Calculations on Cl on O's site in amorphous InGaZnO4 (at an O site originally bonded to Zn at 1.97 Å, In at 2.06 Å, In at 2.20 Å, In at 2.21 Å) with HISS (remark: a learned potential made the glass; not checked against measurements; one site in one model) yield a transition level (+1/-1) below E$_{c}$ of -0.02 eV.